DFT results

Crystal, Space group, Case, Functional, Remark, Average volume per atom [Å³/atom]
tetragonal Al2Ga3N2Sb3, No. 119, -, PBEsol, -, 20
tetragonal HfInSe, No. 129, -, MACE-MPA-0 (machine-learned potential), -, 22
tetragonal CHN, No. 107, -, rVV10, doubtful: two programs disagree under rVV10, 13
BiSbV2O8, P2, -, PBEsol, -, 16
tetragonal NbPdPtTi3, No. 139, -, GAM, -, 17
HfSn2SiO8, I-4m2, -, PBEsol, -, 12
AlSCl, P3m1, -, rVV10, -, 23
ZrS2, R-3m, -, r2SCAN+D3(BJ), -, 23
rhombohedral AuH2Li, No. 166, -, r2SCAN50, -, 11
monoclinic KRbS4Sb2, No. 5, -, r2SCAN+SOC, -, 32
cubic Ca4Po3Te, No. 221, +1.2% (001) biaxial strain, r²SCAN, -, 35
tetragonal Ba10CaLa, No. 139, +2% (100) biaxial strain, HSE06, -, 64